First-principles data

| crystal | case | theory | remark | result |
|---|---|---|---|---|
| a-SiO2 (4.1 OH/nm²) | bis(cyclopentadienyl)ruthenium adsorbed on a full inhibitor layer of butylphosphonic acid (bound by BuPO3H2 + OH* → PC4H10O3* + H2O; 3.4 per nm²), less one molecule per cell,, at a gas pressure of 10 Pa, in a 1.45 nm² simulation cell | transition-state theory on ωB97M-V//r²SCAN+rVV10 | not checked against measurements; one patch of a glass that a learned potential made; the slab has a lower form; with estimated vibrations | base-10 logarithm of the equilibrium fractional coverage of the intact adsorbate at 250 °C, without reactions -3.1 |
| bare W(110) surface | MoO2Cl2 adsorbed on a full inhibitor layer of acetic acid (bound by AcOH → C2H3O2* + ½ H2; 7.4 per nm²), at a gas pressure of 10 Pa, in a 1.48 nm² simulation cell | transition-state theory on optB88-vdW//r²SCAN+rVV10 | not checked against measurements; the adsorbed precursor is ionized, so this holds only at about one per cell; with estimated vibrations | base-10 logarithm of the equilibrium fractional coverage of the intact adsorbate at 400 °C, without reactions -6.8 |
| a-Al2O3 (7.2 OH/nm²) | tetrakis(tert-butoxo)hafnium adsorbed, at a gas pressure of 10 Pa, in a 2.22 nm² simulation cell | transition-state theory on ωB97M-V//r²SCAN+rVV10 | not checked against measurements; includes a surface proton's move; one patch of a glass that a learned potential made; the slab has a lower form | base-10 logarithm of the equilibrium fractional coverage of the intact adsorbate at 250 °C, without reactions 0.0 |
| bare Ru(0001) surface | (diisopropylamino)silane adsorbed on a full inhibitor layer of butanethiol (bound by BuSH → C4H9S* + ½ H2; 5.7 per nm²), at a gas pressure of 10 Pa, in a 1.57 nm² simulation cell | transition-state theory on optB88-vdW//r²SCAN+rVV10 | not checked against measurements; with estimated vibrations | base-10 logarithm of the equilibrium fractional coverage of the intact adsorbate at 250 °C, without reactions -9.4 |
| amorphous Si3N4 with 4.3 NH2 and 4.3 NH per nm² | MoO2Cl2 adsorbed on a full inhibitor layer of butanoic acid (bound by nPrCOOH + NH2* → C4H7O2* + NH3; 4.3 per nm²), 1.16 nm² cell, gas at 10 Pa | transition-state theory on r²SCAN+rVV10 | not checked against measurements; one patch of a glass that a learned potential made; the slab has a lower form; with estimated vibrations | base-10 logarithm of the equilibrium fractional coverage of the intact adsorbate at 400 °C, without reactions -6.1 |
| bare Mo(110) surface | Mo(CO)6 adsorbed on a full inhibitor layer of CF3COOH (bound by CF3COOH → C2OF3* + O* + ½ H2; 3.9 per nm²), at a gas pressure of 10 Pa, in a 1.54 nm² simulation cell | transition-state theory on optB88-vdW//r²SCAN+rVV10 | not checked against measurements; with estimated vibrations | base-10 logarithm of the equilibrium fractional coverage of the intact adsorbate at 250 °C, without reactions -6.1 |
| bare Cu(110) surface | aniline adsorbed, at a gas pressure of 10 Pa, in a 1.08 nm² simulation cell | transition-state theory on r²SCAN+rVV10 | - | base-10 logarithm of the equilibrium fractional coverage of the intact adsorbate at 250 °C, without reactions 0.0 |
| a-HfO2 (6.7 OH/nm²) | MoCl5 adsorbed on a full inhibitor layer of 3-hexyne (bound by hexyne + H* → C6H11*; 2.5 per nm²), at a gas pressure of 10 Pa, in a 1.19 nm² simulation cell | transition-state theory on HSE06-D3(BJ)//r²SCAN+rVV10 | not checked against measurements; one patch of a glass that a learned potential made; the adsorbed precursor is ionized, so this holds only at about one per cell; with estimated vibrations | base-10 logarithm of the equilibrium fractional coverage of the intact adsorbate at 400 °C, without reactions -3.0 |